loss of H⁺ from [Au(C₂O₄)(H₂O)₂]⁺ to give [Au(C₂O₄)(OH)(H₂O)] in water, ligand, in any protonation state: oxalate by LC-ωPBE-D3(BJ)/SMD//B3LYP-D4 with no outer waters and a literature proton hydration energy (remark: the same calculation in ωB97M-V/SMD missed its lab check; the method's mean absolute error on like measurements is 4.1 log units) => pKa at 25 °C -7.1
reaction [Sb(C₆H₆O₇)(OH)] + H₂O ⇌ [Sb(C₆H₄O₇)(H₂O)₂]⁻ + H⁺ in aqueous solution, ligand, in any protonation state: citrate by r2SCAN-D4/SMD//B3LYP-D4 with no outer waters and a literature proton hydration energy (remark: the same calculation in ωB97M-V/SMD missed its lab check; the method's mean absolute error on like measurements is 4.0 log units) => pKa at 25 °C 5.6
loss of H⁺ from [Fe(C₂H₄NO₂)(H₂O)₄]⁺ to give [Fe(C₂H₄NO₂)(OH)(H₂O)₃] in water, ligand, in any protonation state: glycinate by PBE0-D3(BJ)/SMD//B3LYP-D4 with no outer waters and a literature proton hydration energy (remark: the same calculation in ωB97M-V/SMD missed its lab check; the method's mean absolute error on like measurements is 4.1 log units) => pKa at 25 °C 11.8
deprotonation of [B(H₂PO₄)(OH)₂] to [B(HPO₄)(OH)₂]⁻ and H⁺ in aqueous solution, ligand, in any protonation state: phosphate by DLPNO-CCSD(T)/CBS//B3LYP-D4 plus ωB97M-V/SMD solvation with no outer waters and a literature proton hydration energy (remark: the same calculation in ωB97M-V/SMD missed its lab check; the method's mean absolute error on like measurements is 4.4 log units) => pKa at 25 °C -0.3